Calculated properties

## dissociation of gaseous GeFCl2⁺ into GeCl2 and F⁺
ωB97M-V//ωB97X-D3(BJ) results
remark: not checked against measurements
E_diss at 0 K: 11.66 eV

## RuAl (CsCl prototype), Σ3 (112)[1-10] symmetric tilt grain boundary, Cl on Al site, most open Al substitutional site, solute coverage 1/0.87 nm⁻²
r2SCAN results
remark: not checked against measurements; the host has moments that may be an artifact
solute binding energy relative to a substitutional site in bulk RuAl, negative if bound: -0.07 eV

## anatase TiO2 with 1 Al for Ti and 1 interstitial Li in 8 formula units, lowest arrangement found, stress-free, space group P222
r²SCAN+rVV10 results
remark: not checked against measurements
smallest unit-cell parameter: 3.788 Å
median of the lattice constants a, b and c: 3.788 Å
longest lattice parameter: 9.388 Å
V/f.u.: 33.67 Å3
maximum ionic displacement relative to the ideal sites: 0.07 Å

## pristine (100) surface of TiN, reaction [C2H3O2]* + Ru(PhEt)(Et-chd) → [C2H3O2]Ru(PhEt)* + Et-chd (Ru(PhEt)(Et-chd) = (1-ethyl-1,4-cyclohexadiene)(ethylbenzene)ruthenium) at a full inhibitor layer of acetic acid (bound by AcOH → C2H3O2* + ½ H2; 5.6 per nm²), surface cell area 1.78 nm², p = 10 Pa
transition-state theory on r²SCAN+rVV10 results
remark: not checked against measurements; from a constrained structure, not a true saddle; its electronic state is in doubt; with estimated vibrations
log10 of the prefactor of the reaction from the adsorbed state in s⁻¹ at 250 °C: 13.9
log10[k(250 °C)/s⁻¹] for the adsorbed precursor state reacting: -36.0

## Al7BN8 (space group Cm, monoclinic), point defect Ru_B, atomically ordered alloy
HSE06 results
remark: less sure for a partly filled d or f shell; the host's gap may be too narrow
(+2/+1) double donor level above the valence band: 0.61 eV
(+2/+1) double donor level below the conduction band: 4.44 eV
(+1/0) donor level above the valence band: 2.23 eV
donor ionization energy (+1/0): 2.83 eV
acceptor ionization energy (0/−1): 2.80 eV
(0/−1) acceptor level below the conduction band: 2.25 eV

## zinc-blende BN, point defect Cl_N, charge state +1, 1 unpaired electron, free-carrier scattering neglected, defect concentration 1 × 10²⁰ cm⁻³
r²SCAN + T-matrix and Boltzmann transport results
remark: this method missed its lab check on dopants that give free carriers; the defect's scattering is probably a little low; leaves out scattering by the defect's spin or reorientation
lattice thermal conductivity κ_L at 200 K: 798 W/m·K
lattice thermal conductivity κ_L at 400 K: 311 W/m·K
lattice thermal conductivity κ_L at 600 K: 246 W/m·K

## transition state (TS) of MoOF4(g) + SiCl(OSiH3)3(g) → MoOClF3(g) + SiF(OSiH3)3(g), singlet path; second reactant: a molecular model of a chloride; surface modeled: silica
ωB97X-D3(BJ) results
Mo-F distance (breaking bond): 2.11 Å
breaking-bond Mo-F MBO: 0.33
Si-Cl distance (breaking bond): 2.29 Å
breaking-bond Si-Cl MBO: 0.60
incipient Mo–Cl bond distance: 2.46 Å
Mayer bond order (MBO) of the Mo–Cl bond being formed: 0.70

## gas-phase reaction ZrBr → Zr + Br
a collision-limit estimate on ωB97M-V//PBE0-D3(BJ) results
remark: not checked against measurements; spin-orbit coupling is treated only roughly; a ground state's spin is unsure
upper limit of log10 k∞ (k∞ in s⁻¹) at 200 °C: -27.5
upper limit of log10 k∞ (k∞ in s⁻¹) at 300 °C: -20.2
upper limit of log10 k∞ (k∞ in s⁻¹) at 400 °C: -15.0

## reaction CO* → C* + O* on Si-terminated IrSi(011) (axes b < a < c)
RPBE//rev-vdW-DF2 results
remark: not checked against measurements
ΔE_r (each adsorbed species calculated separately): 1.94 eV

## aqueous-phase equilibrium with reactants [Cu(H2O)4]⁺ + C2H7NO and products [Cu(C2H7NO)(H2O)2]⁺ + 2 H2O, ligand, in any protonation state: ethanolamine
LC-ωPBE-D3(BJ)/SMD//B3LYP-D4 with no outer waters results
remark: the same calculation in ωB97M-V/SMD missed its lab check; the method's mean absolute error on like measurements is 8.8 log units
log stability constant (log₁₀ K) at 25 °C: 8.2

## SiO_ads → O_ads + Si_ads on Al3Ta(110), Al-terminated
r²SCAN+rVV10//rev-vdW-DF2 results
remark: not checked against measurements
ΔE_r (each adsorbed species calculated separately): -0.35 eV

## the gas-phase reaction In(NEt2)3 + NH3 → In(NH2)(NEt2)2 + HNEt2
PBE0-D3(BJ) results
remark: not checked against measurements; the saddle lies below the separated products; the reactants first form a complex; the barrier from the reactants' complex may be much higher
ΔH^‡ at 298 K for one step, referenced to isolated reactants: -33.4 kJ mol⁻¹
ΔS‡ (298 K, 1 bar), one step, relative to separated reactants: -174 J/(mol K)

## O interstitial in amorphous InGaZnO4, site with a peroxide configuration at q = 0, O–Zn bonds of 1.95 and 2.06 Å on one O, O–Ga of 1.90 Å and O–In of 2.32 Å on the other
r2SCAN results
remark: a learned potential made the glass; not checked against measurements, and a related check on crystals missed; a single hole may be bound too weakly; one site in one model
(0/−1) acceptor level below the conduction band: 0.09 eV
(−1/−2) double acceptor level below the conduction band: 1.16 eV
acceptor ionization energy (0/−1): 1.27 eV
(−1/−2) double acceptor level above the valence band: 0.20 eV

## (111) facet of Al3Sc, Al/Sc-terminated, with adsorbed CN, A = 1.16 nm²
optB88-vdW//rev-vdW-DF2 results
remark: not checked against measurements; the surface itself rearranges
mean energy of formation per adspecies at a surface density of 0.9 nm⁻², relative to CH4(g), NH3(g) and H2(g): 1.64 eV
mean energy of formation per adspecies at a surface density of 5.2 nm⁻², relative to CH4(g), NH3(g) and H2(g): 1.90 eV

## silicon-doped InP (F-43m) with a dopant concentration of 3.1×10²⁰ atoms/cm³ (1.56% of the phosphorus replaced), neutral dopant repeated periodically, cell clamped at the dopant-free r2SCAN+rVV10 lattice, SO coupling ignored
r2SCAN results
remark: not checked against measurements
E_V(doped) − E_V(undoped) with the host cores aligned: 0.104 eV
Bloch character retained by the valence band edge: 83 %
percentage contribution of silicon to the valence band maximum (VBM): 5.4 %
doping-induced conduction band edge shift (aligned at the host cores): 0.041 eV
band-unfolding weight of the CBM state: 99 %
Si share of the CB edge: 0.4 %

## GaN (space group P6_3mc, hexagonal), ordered substitutional alloy with Sc occupying 1/6 of the Ga sites, wurtzite, charge-neutral Ga5ScN6 supercell, space group P31m, uniaxial tension along [0001], other stress components relaxed
HSE06 on r²SCAN geometries results
remark: not checked against measurements; earlier instabilities weren't tested
ideal tensile strength (ITS) estimate at the critical strain from r2SCAN: 30.4 GPa

## cubic diamond (C), point defect Ag_C, charge state 0, 3 unpaired spins
r2SCAN results
on-site IFC of Ag (isotropic): 36.3 eV/Å²

## antipolar orthorhombic Pbca HfO2 with a bismuth cation fraction of 6.25% and a compensating oxygen-vacancy concentration of 1.56% of O sites, σ = 0, single SQS configuration, Hf30Bi2O63
r²SCAN+rVV10 results
mean Bader net atomic charge on bismuth: 1.99 e
mean Bader net atomic charge on hafnium: 2.73 e
mean Bader net atomic charge on oxygen: -1.36 e

## SiO2 on Ge(001), Si atom (bonded to 4 O at 1.61 to 1.63 Å; 4.7 Å into the amorphous SiO2 from the interface) in a stack
r²SCAN ΔSCF on HSE06 geometries results
remark: atoms' shifts narrowly missed their lab check; one small model of the interface; the frozen core made Si's shifts 12% too large in test molecules
core-level shift (CLS) of Si 2p from its mean binding energy at interior sites of the amorphous SiO2: 0.24 eV

## amorphous In-Ga-Zn oxide (In:Ga:Zn = 3:1:2), O atom (bonded to 2 In and 2 Ga; 2.99 Å from the defect) at interstitial H (charge -1; as H on metal; nearest metals Zn at 1.6 Å, In at 2.1 Å, Zn at 2.6 Å, Zn at 2.7 Å and Zn at 3.1 Å)
HSE06 on r²SCAN geometries results
remark: such values missed their lab check; a learned potential made the glass; usually not the lowest form at this charge
¹⁷O C_Q: 3.16 MHz

## noncentrosymmetric orthorhombic Pca2₁ polymorph of HfO2, (111) film, biaxial strain ε = -1%, uniform switching, oxygen passing through the cation planes via the Pbcm structure
r²SCAN+rVV10 results
average relative displacement of anions and cations on polarization reversal: 0.671 Å
path-averaged Z* per anion: -2.04 e

## wurtzite AlN co-doped with Mg (16.7% of cation sites) and Zr (16.7% of cation sites), (0001) film, biaxial strain ε = -1%, one quasi-random cation arrangement in an Al32Mg8Zr8N48 cell
r²SCAN+rVV10 results
remark: this method missed its lab check
k_t²: 13.2 %

## rutile TiO2 with 1 Ba for Ti and 1 O vacancy in 12 formula units, lowest arrangement found, stress-free, space group P1
r²SCAN+rVV10 results
remark: not checked against measurements; the rutile cell is probably only metastable; the rutile cell is partly reconstructed; the rutile cell can't hold a distortion that may lower it
O weight at the valence band maximum (VBM): 0.96
normalized projection of the CBM onto Ti atoms: 0.94
normalized projection of the CBM onto O atoms: 0.06

## SiBr2/TiSi(210) (Si termination, lattice parameters b < c < a)
rev-vdW-DF2 results
remark: this method missed its lab check on binding energies
Gibbs free energy change on adsorption (harmonic) at 200 °C and 10 Pa: -1.38 eV
Gibbs free energy change on adsorption (harmonic) at 300 °C and 10 Pa: -1.12 eV
Gibbs free energy change on adsorption (harmonic) at 400 °C and 10 Pa: -0.86 eV